Calculated properties

tetragonal ZrPtAg (I4mm) | r2SCAN | average net Bader charge per Zr atom: 1.79 e | average net Bader charge per Pt atom: -1.34 e | average net Bader charge per Ag atom: -0.46 e
Sc3Ir4Zn (P4/mmm) | r2SCAN | volume: 15.8 Å^3/atom
CoNiAl2 (P4/mmm) | r2SCAN | elastic constant C11: 261 GPa | elastic constant C12: 145 GPa | elastic constant C13: 128 GPa | elastic constant C33: 278 GPa | elastic constant C44: 142 GPa | elastic constant C66: 149 GPa
orthorhombic TiMo (Cmmm) | r2SCAN | Bader volume averaged over Ti sites: 11.3 Å^3 | Bader volume averaged over Mo sites: 20.3 Å^3
CaLaCuSeS2 (Cmcm) | r2SCAN | average net Bader charge per Ca atom: 1.55 e | average net Bader charge per La atom: 1.86 e | average net Bader charge per Cu atom: 0.33 e | average net Bader charge per Se atom: -1.20 e | average net Bader charge per S atom: -1.27 e
orthorhombic Zr6FeZn5 (Immm) | r2SCAN | average net Bader charge per Zr atom: 1.15 e | average net Bader charge per Fe atom: -1.37 e | average net Bader charge per Zn atom: -1.10 e
rhombohedral Sc3O3Se (R-3) | r2SCAN | me* in the ab plane: 0.66 m₀ | c-axis electron effective mass: 1.1 m₀
tetragonal Y3ScIn12 (P4/mmm) | r2SCAN | principal component of the electric field gradient at the scandium site: -0.57 ×10²¹ V/m² | asymmetry parameter of the electric field gradient at Sc: 0.00 | absolute value of eQV_zz/h at the scandium nucleus: 3.01 MHz | highest zero-field quadrupole resonance frequency of the Sc nuclei: 0.644 MHz